DFT results

* O impurity at the Σ9 (221)[1-10] symmetric tilt grain boundary in body-centered cubic Mo, 0.89 nm² per solute atom: DFT-PBEsol (remark: the same calculation in r2SCAN missed its lab check) impurity segregation energy at the preferred site with respect to an interstitial position in bulk Mo (negative = exothermic) -2.80 eV